Simulation summary

SmBi₂O₄Br (space group P4/mmm) was studied in HISS, where its net magnetic moment equals 0.62 μB/atom.